Calculated properties

Compound; Symmetry; Functional; Magnetic moment [μB/atom]
UTl2RbBr6; R3; r2SCAN+U; 0.3
RbCrTeO6; P312; r2SCAN; 0.0
FeCaNa2Cl6; P1; r2SCAN+U; 0.4
OsBiPbO6; P-31c; r2SCAN; 0.1